rhombohedral Ru4Ta3Zn in R-3m by PBEsol => lowest optical phonon at the zone centre (negative if imaginary) 105.7 cm⁻¹
Ta3Co4Al in P4/mmm by MACE-MPA-0 (machine-learned potential) => lowest optical phonon at the zone centre (negative if imaginary) 85.16 cm⁻¹
orthorhombic CoFe2Ni3 in Amm2 by PET-OMat-S (machine-learned potential) => lowest optical phonon at the zone centre (negative if imaginary) 92.74 cm⁻¹
Pd9HfPb2 in P-3m1 by PET-OMat-S (machine-learned potential) => lowest optical phonon at the zone centre (negative if imaginary) 59.84 cm⁻¹
hexagonal Al4CaPt6Sr in P6/mmm by PET-MAD-S 1.6 (machine-learned potential) => lowest optical phonon at the zone centre (negative if imaginary) 55.25 cm⁻¹
monoclinic C8Hf2Mo3Ta3 in P2/m by MACE-MPA-0 (machine-learned potential) => lowest optical phonon at the zone centre (negative if imaginary) -62.53 cm⁻¹
PtNi2Cu2Al5 in P4mm by HSE06 => lowest optical phonon at the zone centre (negative if imaginary) 61.13 cm⁻¹
rhombohedral O4Sc5Se in R-3m by PBEsol => lowest optical phonon at the zone centre (negative if imaginary) 107.8 cm⁻¹
triclinic C20H20AsF6O4S12 in P-1, under an applied pressure of 2 GPa by r2SCAN+D3(BJ) => lowest optical phonon at the zone centre (negative if imaginary) 41.34 cm⁻¹
monoclinic AsP2S6Tl in P21 by PET-MAD-S 1.6 (machine-learned potential) => lowest optical phonon at the zone centre (negative if imaginary) 27.23 cm⁻¹
hexagonal C2GaGeTa4 in P-6m2 by MACE-MPA-0 (machine-learned potential) => lowest optical phonon at the zone centre (negative if imaginary) 60.27 cm⁻¹
tetragonal CoIrZn2 in P4/mmm by MACE-MPA-0 (machine-learned potential) (remark: doubtful: it relaxed to a cell whose proportions differ from the given one's by over 8%) => lowest optical phonon at the zone centre (negative if imaginary) 120.5 cm⁻¹
rhombohedral CHf2Mg in R3m by PBEsol => lowest optical phonon at the zone centre (negative if imaginary) 114.2 cm⁻¹
hexagonal Ir6TaW in P-6m2 by SevenNet-0 (machine-learned potential) => lowest optical phonon at the zone centre (negative if imaginary) 57.92 cm⁻¹
monoclinic Mg2Se5TeZn4 in Cm by PET-OMAD-S (machine-learned potential) => lowest optical phonon at the zone centre (negative if imaginary) 39.93 cm⁻¹
S2Ti, ultrathin sheet, biaxially strained in plane by +3% by r²SCAN => lowest optical phonon at the zone centre (negative if imaginary) 119.0 cm⁻¹
Cu5SnPb in P4/mmm by PET-OMat-S (machine-learned potential) => lowest optical phonon at the zone centre (negative if imaginary) 50.68 cm⁻¹
tetragonal Li2MgSnTe4 in I-4 by PBEsol => lowest optical phonon at the zone centre (negative if imaginary) 35.67 cm⁻¹
KH2PO3S in Cm, +2% biaxial strain in the (001) plane by PBEsol => lowest optical phonon at the zone centre (negative if imaginary) 72.83 cm⁻¹, mean electronic relative permittivity 2.752, long-wavelength refractive index (mean over directions) 1.659
monoclinic Ag7Cu in C2/m by GFN1-xTB (tight binding) => lowest optical phonon at the zone centre (negative if imaginary) 47.09 cm⁻¹
tetragonal FeMnV in P4/nmm by MACE-MPA-0 (machine-learned potential) => lowest optical phonon at the zone centre (negative if imaginary) 120.5 cm⁻¹
Pd6Ni in C2/m by MACE-MPA-0 (machine-learned potential) => lowest optical phonon at the zone centre (negative if imaginary) 87.06 cm⁻¹
monoclinic C26H10F4S4 in P21/c by PET-MAD-S 1.6+D3(BJ) (machine-learned potential) => lowest optical phonon at the zone centre (negative if imaginary) 18.95 cm⁻¹
cubic Cu4ZnZr in F-43m by PET-OMat-S (machine-learned potential) => lowest optical phonon at the zone centre (negative if imaginary) 93.36 cm⁻¹